[PBEsol] ordered BaTeSe₀.₅S₀.₅ [P1, No. 1], -1.2% biaxial strain in the (001) plane: mean atomic volume = 34.7 Å³ per atom